Q: What does rev-vdW-DF2 give for the Cu_Si defect 5.0 Å beneath the Si/Ti-terminated (210) surface of TiSi (axes labelled so that b < c < a)?
A: The height of Cu above the clean surface's top atoms is -4.94 Å, the displacement of Cu from the lattice site is 0.05 Å, the distance from Cu to the nearest Si is 2.31 Å, the distance from Cu to the nearest Ti is 2.59 Å, the Bader charge of Cu is -1.08 e and the largest displacement of a host atom is 0.06 Å.